Crystal, System, Theory, Remark, Energy as two hydroxyls less that as the whole molecule [eV]
amorphous InGaZnO4 with one added water molecule (intact or forming two hydroxyl groups), "at a site beside a void where it rests at charge 0 as two hydroxyls, with O bonded to Zn at 2.09 Å, In at 2.16 Å, In at 2.56 Å, and O bonded to In at 2.16 Å, In at 2.18 Å", HISS, "a learned potential made the glass; not checked against measurements, and a related check on crystals missed; one site in one model", -0.06